Simulation summary

Within r²SCAN+U, CrP4O12 (space group P-1) is found to have a bulk modulus K of 32 GPa.
NaBa<sub>3</sub>FeO<sub>6</sub> (space group R-3c) was studied in r²SCAN+U, where its antiferromagnetic-to-paramagnetic transition temperature equals 13 K, its mean-field ordering temperature equals 17 K, its Curie–Weiss θ equals -2.9 K, its spin wave (SW) bandwidth W<sub>SW</sub> equals 4.2 meV, its fastest spin-wave speed equals 1.5 km s⁻¹ and its minimum spin-wave velocity equals 1.1 km s⁻¹.
YSc<sub>2</sub>In (space group P4/mmm) was studied in r2SCAN meta-GGA, where its cell volume per atom equals 25.2 A^3/atom.
Within r²SCAN+rVV10, ordered Mg<sub>0.5</sub>Zn<sub>0.5</sub>Te (space group P3m1) is found to have a B/G of 2.60, a longitudinal sound velocity v<sub>L</sub> of 3.78 km s⁻¹, a transverse wave speed c<sub>T</sub> of 1.90 km s⁻¹, an average speed of sound of 2.13 km s⁻¹, a Debye temperature θ<sub>D</sub> of 203 K and a minimum lattice contribution to the thermal conductivity of 0.43 W m-1 K-1.
Within r2SCAN meta-GGA, Hf<sub>2</sub>Au<sub>6</sub>Ga (space group C2/m) is found to have an imaginary part of the interband dielectric function at 0.5 eV of 36, an imaginary part of the interband dielectric function at 0.75 eV of 37, an imaginary part of the interband dielectric function at 1 eV of 34, an imaginary part of the interband dielectric function at 1.25 eV of 32, an imaginary part of the interband dielectric function at 1.5 eV of 27 and an imaginary part of the interband dielectric function at 2 eV of 22.
Within r2SCAN meta-GGA, scandium trialuminide (space group P6<sub>3</sub>/mmc) is found to have an average volume of scandium atoms by Bader partitioning of 11.8 Å³ and an average volume of aluminum atoms by Bader partitioning of 19.0 Å³.
Within r²SCAN+U, Zn<sub>2</sub>FeWO<sub>6</sub> (space group P1) is found to have a per-atom electron population of the occupied Zn(3d) states of 9.9, a VBM-referenced center of mass of the occupied Zn 3d partial DOS of -6.01 eV, a per-atom electron population of the occupied Fe(3d) states of 6.1, a VBM-referenced center of mass of the occupied Fe 3d partial DOS of -3.35 eV, a per-atom electron population of the occupied W(5d) states of 3.0 and a VBM-referenced center of mass of the occupied W 5d partial DOS of -6.06 eV.
Within r²SCAN+U, CsRb<sub>2</sub>PuCl<sub>5</sub> (space group Immm) is found to have a magnitude of the Rb quadrupole coupling constant of 9.96 MHz and a highest Rb NQR frequency of 5.01 MHz.